Q: What does rev-vdW-DF2//r2SCAN+rVV10 give for the etch step H(g) → H (on the site's own Si), with the surface's Si-Si (the named bond) parted, which frees SiH2(OH)2 (the first reaction of H• near the Si-Si back bond of (*Si)SiH(OH)2) on Si(111), with one H on each top Si atom (1.15 nm² cell) (remark: r2SCAN+rVV10 missed its lab check on barriers; another bond may react more easily; semilocal DFT tends to lower or remove radicals' barriers)?
A: The activation barrier (from the adsorbed state) is 0.04 eV, the transition-state energy (relative to the separated reactants) is -0.01 eV and the overall barrier (largest rise from any state to a later one) is 0.04 eV.

Task: estimate the RPBE//r2SCAN+rVV10 result for the etch step (*GeF)(*Si)2SiF + HF(g) → (*GeF)(*Si)SiF2 + *SiH (HF breaking the Si-Si back bond) on F-terminated Si$_{0.5}$Ge$_{0.5}$(100)-(2×1) with one F per dimer atom (at the Si that starts bonded to F at 1.60, Si at 2.35, Si at 2.36 and Ge at 2.47 Å, whose 2.36 Å bond breaks, 1.22 nm² cell) (remark: r2SCAN+rVV10 missed its lab check on barriers; one random arrangement of the alloy).
Answer: activation barrier (from the adsorbed state) 1.61 eV, transition-state energy (relative to the separated reactants) 1.48 eV and reverse barrier 1.87 eV

Q: What does ωB97M-V//r2SCAN+rVV10 give for the reaction F* + Hf(NMe2)4 → NMe2* + HfF(NMe2)3 (Hf(NMe2)4 = tetrakis(dimethylamido)hafnium) on amorphous Si$_{3}$N$_{4}$ with 4.3 × 10¹⁴ F/cm² and 4.3 × 10¹⁴ NH/cm² (1.16 nm² cell) (remark: r2SCAN+rVV10 missed its lab check on barriers; its edge-sharing tetrahedra may be unusually reactive; one patch of a glass that a learned potential made; the slab has a lower form)?
A: The activation barrier (from the adsorbed state) is 0.92 eV and the transition-state energy (relative to the separated reactants) is -0.62 eV.

Q: What does r2SCAN+rVV10 give for the reaction C2H3O2* + H* → AcOH at a full inhibitor layer of acetic acid (bound by AcOH + OH* → C2H3O2* + H2O; 3.4 per nm²) on a-SiO$_{2}$ with a surface OH coverage of 4.1 per nm² (1.45 nm² cell) (remark: this method missed its lab check on layers' densities and losses; one patch of a glass that a learned potential made; the slab has a lower form)?
A: The activation barrier is 1.53 eV, the reaction energy (to the adsorbed products) is 0.83 eV, the reaction energy (to the separated products) is 1.66 eV and the desorption energy of the gaseous product is 0.82 eV.